Calculated properties

Within HSE06-D3(BJ)//r²SCAN+rVV10 with a CCSD(T) cluster correction, the reaction O-H* + BEt3 → O-BEt2* + C2H6 (first ligand exchange) on low-cristobalite SiO2(101) carrying 4.9 single (Q³) SiOH groups per 100 Å² (A_cell = 1.63 nm²) (remark: not checked against measurements) is found to have an adsorption energy before reaction (negative if bound) of -0.59 eV, a reaction energy (from the separated reactants to the separated products) of -1.69 eV, a reaction energy (from the separated reactants to the adsorbed products, before desorption) of -1.98 eV and a desorption energy of the gaseous product of 0.28 eV.